DFT results

Within rev-vdW-DF2//r2SCAN+rVV10, N2O on the wurtzite ZnO(10-10) facet, hydroxylated with 3.0 terminal and 3.0 bridging OH per nm² and carrying 3.0 H2O per nm² (adsorbed without dissociation, 0.75/nm²) (remark: not checked against measurements) is found to have an adsorption energy (negative if bound) of -0.26 eV.
Co/Si-terminated CoSi(100) with adsorbed SiHF3 was studied in r2SCAN+rVV10//rev-vdW-DF2 (remark: the same calculation in rev-vdW-DF2 missed its lab check; the slab's lower magnetic state isn't used), where its adsorption energy (negative if bound) equals -1.43 eV and its formation energy (against HF(g), SiH4(g) and H2(g)) equals -5.59 eV.
iPrOH adsorbed on bare monoclinic WO3(001) (coverage 0.92 per nm², intact) was studied in RPBE-D3//r2SCAN+rVV10 (remark: distant slab atoms move, so it may depend on the cell's size), where its adsorption energy (negative if bound) equals -1.03 eV.
Pt(MeCp)Me3 adsorbed on fluorinated monoclinic HfO2(001), with 7.6 bridging F per nm² (adsorbed without dissociation, 0.95/nm²) was studied in r2SCAN+rVV10 (remark: not checked against measurements; one of several forms of this termination; the surface is metastable, as it has a lower form), where its adsorption energy (negative if bound) equals -0.96 eV.
Within ωB97M-V//r2SCAN+rVV10, acetic acid adsorbed on amorphous Al2O3 with 7.2 F per nm² (adsorbed without dissociation, 0.90/nm²) (remark: not checked against measurements; one small patch, and a learned potential made the glass; the surface is metastable, as it has a lower form) is found to have an adsorption energy (negative if bound) of -1.81 eV.
Within RPBE-D3//r2SCAN+rVV10, HNEt2 adsorbed on α-quartz SiO2(0001) with 9.7 geminal silanols per nm² (adsorbed without dissociation, 0.70/nm²) (remark: the same calculation in r2SCAN+rVV10 missed its lab check; at best metastable, as a reacted form is lower in r2SCAN+rVV10) is found to have an adsorption energy (negative if bound) of -0.72 eV.
Within ωB97M-V//r2SCAN+rVV10, GaEt3 adsorbed on amorphous InGaZnO4 with 6.9 OH per nm² (adsorbed without dissociation, 0.86/nm²) (remark: not checked against measurements; one small patch, and a learned potential made the glass; the surface is metastable, as it has a lower form) is found to have an adsorption energy (negative if bound) of -1.54 eV.
SiHCl3-adsorbed hydroxylated anatase TiO2 (001) surface, 4.7 terminal OH groups/nm² (adsorbed without dissociation, 0.78/nm²) was studied in RPBE-D3//r2SCAN+rVV10 (remark: not checked against measurements; distant slab atoms move, so it may depend on the cell's size; the real surface's reconstruction is left out), where its adsorption energy (negative if bound) equals -0.30 eV.
Within RPBE-D3//r2SCAN+rVV10, ZrCl4 on amorphous Si2N2O with 1.7 NH2/nm², 3.4 OH/nm² and 3.4 NH/nm² (adsorbed without dissociation, 0.85/nm²) (remark: not checked against measurements; one small patch, and a learned potential made the glass; the surface is metastable, as it has a lower form) is found to have an adsorption energy (negative if bound) of -1.46 eV.
Within rev-vdW-DF2, BH3 on Br-precovered Mo(110) (6.2 Br/nm²) (1.12 nm² of surface per periodic cell) (remark: this method missed its lab check on clean surfaces) is found to have an adsorption energy (negative if bound) of -2.31 eV and a change in adsorption energy from the clean surface (positive if weaker) of 0.66 eV.
AsH3 on the 2×1 reconstructed Si(100) surface terminated by one F per dimer atom (adsorbed without dissociation, 0.85/nm²) was studied in rev-vdW-DF2//r2SCAN+rVV10 (remark: not checked against measurements), where its adsorption energy (negative if bound) equals -0.21 eV.
clean p(2×2) Ge(100) with tilted (buckled) surface dimers and adsorbed CF (adsorbed without dissociation, 0.78/nm²) was studied in HSE06-D3//r2SCAN+rVV10 (remark: the same calculation in r2SCAN+rVV10 missed its lab check; at best metastable, as a reacted form is lower in r2SCAN+rVV10), where its adsorption energy (negative if bound) equals -2.37 eV.
Within RPBE//rev-vdW-DF2, monatomic iodine adsorbed on the Si-terminated (112) facet of tetragonal-phase MoSi2 after adsorption of 12.1 oxygen atoms per square nanometer (1.24 nm² of surface per periodic cell) (remark: the same calculation in rev-vdW-DF2 missed its lab check on clean surfaces; the surface itself rearranges; the layer has a lower arrangement that the search missed; may include a further rebuilding of the surface) is found to have an adsorption energy (negative if bound) of -1.66 eV and a change in adsorption energy from the clean surface (positive if weaker) of 0.66 eV.
Within rev-vdW-DF2, Ir(211) with adsorbed IrF4 (remark: this method missed its lab check; some starts fell apart, so it may be short-lived) is found to have an adsorption energy (negative if bound) of -3.29 eV and a formation energy (against Ir(s), HF(g) and H2(g)) of 1.49 eV.
Si(nPr)Cl3 adsorbed on Co(0001), with a full layer of H in fcc hollows (adsorbed without dissociation, 1.19/nm²) was studied in vdW-DF2 (remark: not checked against measurements), where its adsorption energy (negative if bound) equals -0.55 eV.
cyclo[C(CH2CH3)CH2CH2CH2CH](ads) on CoSi2(111), Si-terminated was studied in RPBE//rev-vdW-DF2 (remark: the same calculation in rev-vdW-DF2 missed its lab check), where its adsorption energy (negative if bound) equals 0.31 eV and its formation energy (against CH4(g) and H2(g)) equals 7.11 eV.